Calculated properties

compound, space group, case, functional, remark, result
Ni₂Se, "Fm3̄m, no. 225", -, GGA-PBE, -, shear modulus of elasticity 24 GPa; elastic modulus (E) 67 GPa
AgPdMoCl₆, "C2/m, no. 12", "gap: HSE06, wavelength: 589, thickness: 500", "r2SCAN+U+rVV10 with independent particles and HSE06's gap, where absorption reaches 1 per μm", "by direct transitions alone, 0.33 eV above the indirect gap", photon energy at α = 1 × 10⁴ cm⁻¹ 1.90 eV
Na₂GeN₂, "C2/c, no. 15", -, r2SCAN+rVV10, -, volume 13.6 Å³/atom
HgHfO₃, "R3̄c, no. 167", compare: mixture, PBE against the same mixture, -, PBE energy relative to the mixture of competing phases 87 meV/atom
cubic lead scandium niobate, -, -, r2SCANh, -, total magnetic moment per atom 0.00 μB per atom
Ni₃PdO₄, "Pm3̄m, no. 221", -, "r2SCAN linear response, mean field", -, mean-field T_N from linear-response exchange constants 1103 K
PbBiO₂F, "P2₁/m, no. 11", -, r²SCAN, -, ΔHf -1.66 eV per atom
monoclinic PrNiO₃, -, -, HSE, 4f moments left out, largest atomic magnetic moment 1.61 μB; net magnetization 0.00 T
MgPtSi, "Pnma, no. 62", -, GGA-PBE, -, volume 16.4 Å³/atom
ordered PCl₂.₅I₀.₅Br, "Cm, no. 8", -, r2SCAN+D4, -, ΔHf -0.62 eV per atom
magnesium alanate, "P2, no. 3", -, G0W0 with the Bethe-Salpeter equation (from r2SCAN), -, lowest direct exciton energy (G0W0+BSE) 5.25 eV; calculated exciton binding energy Eb accounted for in the optical band gap 0.64 eV
NaCa₂InS₄, "Cmmm, no. 65", -, HSEsol, -, volume 21.6 Å³/atom
Rh₆Al₇, "R3̄m, no. 166", -, GGA-PBE, -, total magnetic moment per atom 0.00 μB per atom
Mn₂GeRuO₆, "R3, no. 146", -, r²SCAN, -, volume 10.5 Å³/atom
La₆CoBi₂, "P2₁/c, no. 14", -, r²SCAN, -, crystal density 7.08 g/cm³; cohesive energy of the solid 4.25 eV per atom; N(EF) 0.54 per eV per atom
TlCuTiTe₃, "P2₁/m, no. 11", -, HSE, -, calculated band gap Eg 0.45 eV